Within r2SCAN+rVV10, a sheet of ZrSe2 in P63mc (2 layers) is found to have an orientationally averaged effective hole mass (harmonic average) of 0.202 m₀.

Within DFT (PBEsol), the MgHfPt2Bi2(110) surface in I-42d (6.8 Å film) is found to have a density of electronic states g(E) within roughly 0.2 eV on either side of the Fermi level of 0.382 states/eV per atom.